DFT results

We ran r2SCAN on the (110) surface of RuOsTe4 [P2/m] (12.8 Å film) and found that its ionization energy is 4.7 eV.
When SrMgAu₂Zn₂(112̄0) [P3̄m1, no. 164] (6.7 Å slab) is calculated with PBEsol, the electron work function is 3.7 eV.
We ran r2SCAN on L12 TiCo₃(311) [Pm3̄m, no. 221] (6.4 Å slab) (remark: doubtful) and found that its electron work function is 4.1 eV.
We ran PBEsol on a phosphorus atom occupying an oxygen lattice site in B1 barium monoxide (sublattice concentration 1/16) and found that its M_tot per cell is 1 μ_B and its maximum spin magnetic moment on a single atom is 0.532 μ_B.
When a hafnium atom occupying a magnesium lattice site in rock-salt magnesia (sublattice concentration 1/27) is calculated with r2SCAN, the unit cell dimension a is 4.231 angstrom, the doped-site bond distance d_avg, averaged over the 6 nearest neighbours is 2.221 angstrom and the ΔV_atom/V_atom is 1.923 %.
We ran HSE06 on Cs₂PbCl₂Br₂(100) [I4/mmm, no. 139] (11.2 Å slab) and found that its computed direct band gap is 3.949 eV.
When an antimony atom occupying a tin lattice site in ordered Sr₀.₅Ca₀.₅Pd₂Sn [P6̄m2, no. 187] (sublattice concentration 1/8) is calculated with PBEsol (remark: doubtful: the cell isn't fully relaxed), the N(E) within ~0.4 eV of E_F is 0.486 states/eV per atom.
We ran LDA on a (0001) surface slab of Pt₂Au (approx. thickness: 14 Å, orientation: {111} (parent cubic basis), substitution: Ni for outermost Pt) and found that its N(E) within ~0.2 eV of E_F is 2.290 states/eV per atom, its maximum spin magnetic moment on a single atom is 0.000 μ_B and its DOS spin polarization near E_F is -58.70 %.
We ran BLYP on a (112̄0) surface slab of SrCuAs (ca. 8 Å thick, in the ordered crystal's own setting, outermost As sites occupied by P) and found that its ionization energy is 2.6 eV.
When the (010) facet of germanium(IV) sulfide (GeS₂) [Fdd2, no. 43] (15.0 Å slab) is calculated with HSE06, the E_vac − E_CBM is 4.3 eV.
We ran HSE06 on a nitrogen atom occupying an oxygen lattice site (5-fold site) in Rb₃FeO₃ [C2/m, no. 12] (sublattice concentration 1/12) and found that its energy of substitution is 4.5 eV.
When Y₃CuAl₃Si₂(101̄0) [P6̄2m, no. 189] (17.8 Å slab) is calculated with PBEsol, the electron work function is 3.0 eV.
We ran HSE06@PBE on the (101̄0) facet of zinc telluride (ZnTe) [P6₃mc, no. 186] (3.7 Å slab) and found that its computed direct band gap is 2.756 eV. Experiment gives bulk ZnTe (F-43m) a band gap of 2.26 eV (298 K).
When Zr₃RuZn₂(101̄0) [P3̄m1, no. 164] (12.0 Å slab) is calculated with HSE06, the electron work function is 3.8 eV.
We ran LDA on Mg substituting for Pt in PtS [P42/mmc] (12.5% Mg) and found that its computed largest gap near E_F is 0.357 eV and its computed E_gap (HOMO-LUMO) is 0.357 eV. As measured, undoped PtS (P42/mmc) has an optical gap of 0.8 eV (300 K, direct).
We ran r2SCAN on RbMgSb [P4/nmm, no. 129] and found that its effective mass of electrons is 0.29 m0.
When SrThBr₆ [Pmma, no. 51] is calculated with rev-vdW-DF2 (remark: doubtful: it includes the strain energy of another functional's geometry), the formation enthalpy is -2.2 eV atom⁻¹.
We ran HSE06 on Ga substituting for Si (site 2 of 2) in Ti2Si2MoC5 [R3m] (1 in 8) (remark: doubtful: it includes the strain energy of another functional's geometry) and found that its energy of substitution is 1.2 eV.
We ran TM on La₃LuO₆ [Pm, no. 6] and found that its computed largest gap near E_F is 3.673 eV and its computed E_gap (HOMO-LUMO) is 3.673 eV.
We ran SCAN+rVV10 on BaGe₇As₃P₉ [P1, no. 1] (remark: doubtful: it includes the strain energy of another functional's geometry) and found that its ΔH_mix relative to BaGe₇P₁₂ (R3̄) and BaGe₇As₁₂ (R3̄) is 7.890 meV/atom.
When a neutral magnesium antisite on the palladium site in Mg₃Y₃PtPd₂ [P31m, no. 157] (relative to the pure elements, supercell of 54 atoms) is calculated with MS1 (remark: doubtful: it includes the strain energy of another functional's geometry), the formation enthalpy is 2.5 eV.
When the (11-20) surface of SrLaPt2As2 [P-3m1] (4.3 Å film) is calculated with r2SCAN, the computed energy band gap is 0.0 eV.
When tetragonal silver tantalate(101) (9.6 Å slab) is calculated with PBEsol, the E_vac − E_CBM is 4.4 eV.
When RaGa₂Br₆ [R3, no. 146] is calculated with r²SCAN+D3(BJ)+SOC, the volume per atom is 37 Å³ per atom.